Computed values

| Formula | Symmetry | Case | experimental value | Functional | Remark | Result |
|---|---|---|---|---|---|---|
| TiNiPtCu | Pmmm, No. 47 | at 6 GPa | - | LDA+SOC | - | density of states within about 0.2 eV of the Fermi level 1.090 states/eV per atom; mean Fermi velocity 2.019 10⁵ m/s |
| Mn4Pt2CuAu | C222 | - | - | GGA-PBEsol | - | density of states within about 0.2 eV of the Fermi level 0.401 states/eV per atom; spin polarisation near the Fermi level -1.39 %; largest spin moment on one atom 3.466 μB |
| CrMn2Ir | Fm-3m | - | - | GGA-PBEsol | doubtful | density of states within about 0.2 eV of the Fermi level 0.580 states/eV per atom; mean Fermi velocity 2.864 10⁵ m/s; spin polarisation near the Fermi level 60.21 %; largest spin moment on one atom 2.977 μB |
| A15 V3Ir | Pm-3n, No. 223 | shear strain of +1.5% between the [110] and [001] directions | - | rMGGAC | doubtful: the run may have ended in a false, metastable or unconverged electronic or spin state | density of states within about 0.2 eV of the Fermi level 0.556 states/eV per atom |
| TiNb2Ru4Al | R-3m, No. 166 | ε_biax = +1% in the (0001) plane | - | HSE06 | - | density of states within about 0.2 eV of the Fermi level 0.217 states/eV per atom; energy relative to the unstrained cell 4.064 meV/atom; mean in-plane stress, positive in tension 4.407 GPa |
| cubic perovskite BaMoO3 | Pm-3m | - | - | r2SCAN+rVV10 | - | density of states within about 0.2 eV of the Fermi level 0.377 states/eV per atom |
| Sr2Zn3Al | P-6m2, No. 187 | ε_biax = +1% in the (11-20) plane | - | r²SCAN | - | density of states within about 0.2 eV of the Fermi level 0.605 states/eV per atom |
| AgSn4 | Ccce, No. 68 | - | - | LDA | doubtful | density of states within about 0.2 eV of the Fermi level 0.473 states/eV per atom |
| HfV3C3Si | R3m | on the lattice of HfTa3C3Si | - | r²SCAN | - | density of states within about 0.2 eV of the Fermi level 0.790 states/eV per atom |
| CrMn2Co | Fm-3m, No. 225 | - | - | PBEsol+SOC | doubtful | density of states within about 0.2 eV of the Fermi level 0.465 states/eV per atom; largest spin moment on one atom 2.919 μB; largest orbital moment on one atom, in size 0.066 μB |
| InAlNAs | R3m, No. 160 | - | - | r²SCAN | - | density of states within about 0.2 eV of the Fermi level 0.081 states/eV per atom |
| K4Au4SnGe | C2, No. 5 | - | - | GGA-PBEsol | - | density of states within about 0.2 eV of the Fermi level 0.255 states/eV per atom |
| Au4CuIn | F-43m, No. 216 | - | - | MS-PBEl | - | density of states within about 0.2 eV of the Fermi level 0.400 states/eV per atom |
| Ru8Ga | I4/mmm | on the lattice of Cu8Ga | - | r2SCAN+rVV10 | - | density of states within about 0.2 eV of the Fermi level 0.658 states/eV per atom |
| Fe5Pt4Pd | Pmmm, No. 47 | - | - | MS1 | - | density of states within about 0.2 eV of the Fermi level 0.588 states/eV per atom; spin polarisation near the Fermi level -42.94 %; largest spin moment on one atom 3.141 μB |
| Rh3NiAl6 | Amm2, No. 38 | - | - | r²SCAN | - | density of states within about 0.2 eV of the Fermi level 0.437 states/eV per atom |
| Hf6AlGaN | F-43m, No. 216 | - | - | r²SCAN | - | density of states within about 0.2 eV of the Fermi level 0.826 states/eV per atom |
| CrB2 | R-3m, No. 166 | ε_biax = -1.2% in the (10-10) plane | - | GGA-PBEsol | - | density of states within about 0.2 eV of the Fermi level 0.396 states/eV per atom; energy relative to the unstrained cell 5.135 meV/atom; mean in-plane stress, positive in tension -9.124 GPa |
| Ru6PtNi2 | P-3m1, No. 164 | constrained to the Fe6PtNi2 lattice | - | GGA-PBEsol | - | density of states within about 0.2 eV of the Fermi level 1.120 states/eV per atom |
| Zr3NiGe2Si2 | Pmm2 | at 20 GPa | - | vdW-DF2 | - | density of states within about 0.2 eV of the Fermi level 0.373 states/eV per atom |
| MnRh | Pm-3m, No. 221 | - | MnRh (tetragonal CuAu (L1_0) type, P4/mmm): ordered moment 2.3 μB (for Mn, 77 K, neutron diffraction) | r²SCAN | - | density of states within about 0.2 eV of the Fermi level 0.873 states/eV per atom; mean Fermi velocity 3.995 10⁵ m/s; spin polarisation near the Fermi level 54.90 %; largest spin moment on one atom 3.785 μB |
| Ge3Sn6C | R3m, No. 160 | - | - | mBEEF | - | density of states within about 0.2 eV of the Fermi level 0.121 states/eV per atom |
| VNi | P4/mmm, No. 123 | ε_[001] = +0.5%, uniaxial | - | r²SCAN | - | density of states within about 0.2 eV of the Fermi level 0.869 states/eV per atom; mean Fermi velocity 3.782 10⁵ m/s; energy relative to the unstrained cell 0.206 meV/atom; uniaxial stress, positive in tension 1.409 GPa |
| LaNiAs2 | P4/nmm, No. 129 | - | - | MS2 | - | density of states within about 0.2 eV of the Fermi level 0.681 states/eV per atom |